Computed values

With HSE06 ΔSCF on r²SCAN geometries, we obtain for a Zn atom (with a share of the trapped electrons; neighbours O at 1.92 and 1.97 Å; nearest metal Zn at 2.39 Å; 1.49 Å from the defect) at an O vacancy (charge 0; the missing O was bonded to 4 Zn; nearest metals Zn at 1.5 Å, Zn at 1.8 Å, Zn at 1.9 Å, Zn at 2.8 Å and Zn at 3.3 Å) in amorphous multicomponent oxide with In, Ga and Zn cations in a mole ratio of 1:1:4 (remark: not checked against measurements; a learned potential made the glass) a core-electron binding energy shift ΔCEBE of Zn 2p from the Zn mean in the defect-free film of 0.65 eV.
With LAK ΔSCF on r²SCAN geometries, we obtain for a Zn atom (neighbours O at 1.95, 2.04 and 2.05 Å; H at 1.61 Å; nearest metal Zn at 2.75 Å; 1.61 Å from the defect) at an O vacancy holding two H (charge 0; as two H on metals; the missing O was bonded to 3 Zn; nearest metals Zn at 1.6 Å, Zn at 2.1 Å, Zn at 2.3 Å, Zn at 3.1 Å and In at 3.7 Å) in amorphous InGaZnO4 generated with a cooling rate of 270 K/ps (remark: not checked against measurements; a learned potential made the glass) a core-electron binding energy shift ΔCEBE of Zn 2p from the Zn mean in the defect-free film of 0.07 eV.
Calculations on the metal atom (of those within 4 Å) whose 1s level changes most at interstitial H (charge +1) in amorphous multicomponent oxide with In, Ga and Zn cations in a mole ratio of 2:2:1 with LAK ΔSCF on r²SCAN geometries (remark: not checked against measurements; a learned potential made the glass; without the cell's charged background, about 0.2 eV higher per unit of positive charge; some sites include a lasting rearrangement of the glass) yield a Zn 2p BE shift vs. the defect-free film's Zn mean (highest of 10 sites occupied by Zn) of 0.74 eV.
Calculations on a Zn atom (neighbours O at 1.92, 1.94 and 1.94 Å; H at 1.64 Å; nearest metal Zn at 2.68 Å; 1.64 Å from the defect) at an O vacancy holding one H (charge -1; as H on metal; the missing O was bonded to 1 In and 3 Zn; nearest metals Zn at 1.5 Å, Zn at 1.8 Å, In at 2.0 Å, Zn at 2.5 Å and Zn at 3.1 Å) in amorphous In-Zn oxide (In:Zn = 1:3) with r²SCAN ΔSCF (remark: not checked against measurements; a learned potential made the glass; it may ionize in a larger cell; metals trap two of the electrons, and in HSE06 such forms are almost never as stable as charge +1; without the cell's charged background, about 0.2 eV higher per unit of positive charge) yield a core-electron binding energy shift ΔCEBE of Zn 2p from the Zn mean in the defect-free film of -0.01 eV.
Calculations on a Zn atom (neighbours O at 1.92, 1.95 and 1.99 Å; H at 1.71 Å; nearest metal In at 3.21 Å; 1.71 Å from the defect) at interstitial H (charge -1; as H on metal; nearest metals Zn at 1.7 Å, In at 1.9 Å, In at 2.9 Å, Zn at 3.1 Å and In at 3.5 Å) in amorphous In-Ga-Zn oxide (In:Ga:Zn = 5:1:3) with LAK ΔSCF on r²SCAN geometries (remark: not checked against measurements; a learned potential made the glass; usually not the lowest form at this charge; includes a lasting rearrangement of the glass; without the cell's charged background, about 0.2 eV higher per unit of positive charge) yield a core-electron binding energy shift ΔCEBE of Zn 2p from the Zn mean in the defect-free film of -0.16 eV.
With HSE06 ΔSCF on r²SCAN geometries, we obtain for the V_{Zn}-H_{i} complex in wurtzite ZnO (charge -1, atom: Zn with 4 O at 1.90 to 2.04 Å, 3.1 Å from the defect) (remark: such values missed their lab check, which had only other elements) a Zn 2p core-level shift relative to the perfect crystal of -0.70 eV.
With r²SCAN ΔSCF, we obtain for a Zn atom (neighbours O at 1.97, 1.99, 2.04 and 2.11 Å; nearest metal In at 3.13 Å; 3.66 Å from the defect) at an O vacancy (charge +2; the missing O was bonded to 3 In; nearest metals In at 1.9 Å, In at 2.1 Å, In at 2.6 Å, Zn at 2.9 Å and Zn at 3.3 Å) in amorphous In-Zn-O with In:Zn = 1:1 (remark: not checked against measurements; a learned potential made the glass; without the cell's charged background, about 0.2 eV higher per unit of positive charge) a core-electron binding energy shift ΔCEBE of Zn 2p from the Zn mean in the defect-free film of 0.61 eV.
Calculations on interstitial Zn in zinc-blende SiGe (F-43m) (an ordered alloy, charge 0, atom: Zn with 4 Si at 2.47 Å and 6 Ge at 2.82 to 2.84 Å, part of the defect) with r²SCAN ΔSCF (remark: such values missed their lab check, which had only other elements; one k-point can split like atoms by about 0.3 eV) yield a Zn 2p core-level shift with respect to Zn_Si in the -2 charge state of 1.45 eV, an initial-state component of the Zn 2p XPS chemical shift, referenced to zinc substituting for silicon in the -2 charge state of 1.53 eV and a final-state component of the Zn 2p CLS (vs. Zn_Si with q = -2) of -0.08 eV.